{"compound": "intermetallic Ru₃Ga", "space_group": "I4/mmm, No. 139", "method": "PET-OMat-S (machine-learned potential)", "lowest optical phonon at the zone centre (negative if imaginary) [cm⁻¹]": 113.0}